Computed values

PBEsol ΔSCF on HSE06 geometries predicts that a Si atom (bonded to 3 O at 1.62 to 1.64 Å and 1 Si at 2.42 Å; 1.2 Å from the defect's centre; 3.2 Å into the amorphous SiO2 from the interface) at an O vacancy (charge 0; 2.6 Å into the amorphous SiO2 from the interface) in a stack of SiO2 on Si(001) under 1.5% biaxial tension (remark: atoms' shifts narrowly missed their lab check; one small model of the interface; the frozen core made Si's shifts 12% too large in test molecules; includes this model's interface dipole) has a Si 2p binding energy shift with respect to the average in the interior of defect-free silicon of 2.84 eV, an initial-state (IS) core-level shift ΔEIS of Si 2p, with the mean binding energy inside the defect-free silicon taken as zero of 1.12 eV and a screening contribution to the Si 2p binding-energy shift with respect to the average inside the silicon without the defect of 1.72 eV.